amorphous SiO2 with 4.1 OH per nm², band of the rock of CH3 bonded to C (2 modes per cell) at the reacting site after the step O-H* + SiMe3(NEt2) → O-SiMe2(NEt2)* + CH4, 1.5 nm² cell by r2SCAN+rVV10 (remark: not checked against measurements; one small patch, and a learned potential made the glass; the product may have lower forms) → infrared band strength per cell for out-of-plane polarisation 15 km/mol